Calculated properties

At the optB88-vdW on rev-vdW-DF2 geometries level, an ordered monolayer of the phosphonic acid C11H23O3P (R-PO(OH)2 → RPO3H* + ½ H2, R = undec-10-enyl) on unmodified NiAl (110) surface (4.33 molecules/nm², 1 per cell) (remark: this kind of calculation missed its lab check; such changes were mostly too negative; noisy by about 0.05 eV) shows an overlayer-induced change in work function ΔW of -1.60 eV.

According to LAK ΔSCF on r²SCAN geometries, an O atom (neighbours Zn at 1.91 Å (which has 4 O), Zn at 1.98 Å (4 O), Zn at 2.01 Å (4 O), Zn at 2.20 Å (4 O); 2.67 Å from the defect) at interstitial H (charge -1; as H on metal; nearest metals Zn at 1.6 Å, Zn at 2.4 Å, Zn at 2.4 Å, Zn at 2.7 Å and Zn at 3.2 Å) in amorphous oxide of In and Zn in the atomic ratio 1:3 (remark: not checked against measurements; a learned potential made the glass; usually not the lowest form at this charge; includes a lasting rearrangement of the glass; without the cell's charged background, about 0.2 eV higher per unit of positive charge) has an O 1s BE shift vs. mean O BE of the defect-free film of -0.26 eV.

At the DFT-r2SCAN level, RuSi [#221] (pulled along [111] under a steady isostatic pressure of 4 GPa, otherwise free to deform, stress and strain zeroed after pressurization) shows a lowest phonon frequency at 5% tensile strain (small-supercell wavevectors, translational modes excluded, negative if imaginary) of 3.15 THz and a lowest phonon frequency at 7.5% tensile strain (small-supercell wavevectors, translational modes excluded, negative if imaginary) of 1.53 THz.

According to DD-PBE0 on HSE06 geometries, a pair made of substitutional zirconium on the hafnium site and substitutional strontium on the hafnium site in monoclinic HfO$_2$ [#14] (charge -1, spin 1/2, about C1 symmetry, nucleus: Hf with 7 O at 2.02 to 2.42 Å, 2.03 Å from the atom with the most spin) (remark: the isotropic part lacks core polarization) has an isotropic hyperfine coupling constant of ¹⁷⁷Hf of -23.5 MHz and an axial part (A∥ − A$_{iso}$)/2 of the ¹⁷⁷Hf hyperfine tensor of -0.88 MHz.

According to r²SCAN+rVV10, a free-standing (-111) film of 6 cation layers cut from monoclinic (P21/c) Hf0.5Zr0.5O2 (Hf and Zr in alternate planes, with 2 H2O taken up on each face, doped with 2 Y for Hf and 1 O vacancy per 44 Å² cell, dopants in the second cation layer at the face with the higher vacuum level before doping) (remark: not checked against measurements; sensitive to the arrangement of H) has a change in the vacuum-level step ΔE$_{vac}$ due to doping (high-E$_{vac}$ minus low-E$_{vac}$ surface, labeled before doping) of -0.14 eV.

According to RPBE ΔSCF on r²SCAN+rVV10 geometries, a Cl atom (in Cl3Si; bonded to Si, and to Ru of the surface; one of 4 alike) of the adsorbed product of the step Si2Cl6 → SiCl3* + SiCl3* (SiCl3 = trichlorosilyl) on Ru(0001) with one hcp-bound O atom per four top-layer Ru atoms (2×2 periodicity) (at a coverage of 0.99/nm²) (remark: its lab check passed, but had no case like this; the product may have lower forms) has a binding energy of the Cl 2p3/2 photoemission line (zero at the Fermi level, calibrated using one measured line) of 199.39 eV.

At the level of a mean-field microkinetic model on optB88-vdW//rev-vdW-DF2 (worse than guessing on published processes), thermal ALD of Ni on Ni(111) from Ni(acac)2, then H2 (doses: 10 Pa for 2 s then 100 Pa for 10 s, with 5 s purges, acac: acetylacetonate) (remark: this model missed its lab check; the model has no sink for the precursor's carbon, so any that stays limits growth) shows an ALD window lower temperature limit, 50–400 °C scan of 200 °C.

At the RPBE level, an As dangling bond (backed by one Al, one Ga and one In) near the interface of Al2O3 on As-terminated In0.5Ga0.5As(001) (1.0 Å into the In0.5Ga0.5As from interface 2, the lower As-terminated (001) face of In0.5Ga0.5As against Al2O3, total charge 0, reaction: As-H + HCl → As-Cl + H2) (remark: one path at one site in one model; an end point may not be fully relaxed; more than one step, with one saddle converged; the path dips below its end; not checked against measurements) shows a reverse energy barrier of 0.94 eV.